DFT results

Nitrogen at the oxygen position (N$_{\mathrm{O}}$) in anatase titanium dioxide (I4$_1$/amd) (charge +2, spin 1/2, about Cs symmetry, nucleus: Ti with 5 O at 1.84 to 1.96 Å and 1 N at 2.08 Å, 2.08 Å from the atom with the most spin) was studied in HSE (remark: this charge is never the stable one), where its p-projected spin magnetization within the atom's PAW sphere equals -0.002 electrons and its integrated d spin density inside the atomic PAW sphere equals -0.011 electrons. N on O's site next to interstitial F in monoclinic HfO2 (P21/c) (charge -1, spin 1/2, on the O site with 3 Hf at a mean 2.08 Å, about C1 symmetry, nucleus: N with 3 Hf at 2.10 to 2.15 Å and 1 F at 2.15 Å, part of the defect and with the most spin) was studied in HSE (remark: this charge is never the stable one), where its p-projected spin magnetization within the atom's PAW sphere equals 0.527 electrons. Within HSE, an oxygen divacancy (V$_{\mathrm{O}}$–V$_{\mathrm{O}}$) in Si$_2$N$_2$O (disilicon dinitride oxide) (Cmc2$_1$) (charge -1, spin 1/2, about Cs symmetry, nucleus: N with 3 Si at 1.72 to 1.76 Å, 1.76 Å from the atom with the most spin, mean of 2 alike) is found to have a p-projected spin magnetization within the atom's PAW sphere of 0.005 electrons. A vacancy of Si next to interstitial O in β-Si3N4 (P63/m) (charge -3, spin 1/2, about Cs symmetry, nucleus: N with 1 O at 1.33 Å and 2 Si at 1.75 Å, 1.33 Å from the atom with the most spin) was studied in HSE, where its p-projected spin magnetization within the atom's PAW sphere equals 0.168 electrons. Os on Ga's site in InGaZnO4 (P2/m) (Ga and Zn ordered in rows, charge +3, spin 1, about Cs symmetry, nucleus: O with 1 Os at 1.89 Å and 3 In at 2.30 to 2.39 Å, 1.89 Å from the atom with the most spin) was studied in HSE, where its p-projected spin magnetization within the atom's PAW sphere equals 0.128 electrons. The germanium-oxygen pair (Ge$_{\mathrm{Si}}$–O$_{\mathrm{i}}$) in α-quartz silica (charge -1, spin 1/2, about C1 symmetry, nucleus: O with 1 Si at 1.79 Å, 1 Ge at 1.81 Å and 1 O at 2.04 Å, part of the defect, 2.04 Å from the atom with the most spin) was studied in HSE, where its p-projected spin magnetization within the atom's PAW sphere equals 0.417 electrons. Within HSE, the germanium-vacancy pair (Ge$_{\mathrm{Al}}$–V$_{\mathrm{O}}$) in alpha-alumina (R$\bar{3}$c) (charge 0, spin 1/2, about C1 symmetry, nucleus: O with 3 Al at 1.81 to 1.92 Å, 2.31 Å from the atom with the most spin) is found to have a p-projected spin magnetization within the atom's PAW sphere of 0.028 electrons. Within HSE, a boron vacancy (V$_{\mathrm{B}}$) in BN (boron nitride) (F$\bar{4}$3m) (charge -1, spin 1, about Cs symmetry, nucleus: N with 4 B at 1.56 to 1.59 Å, 2.45 Å from the atom with the most spin, mean of 4 alike) is found to have a p-projected spin magnetization within the atom's PAW sphere of 0.029 electrons.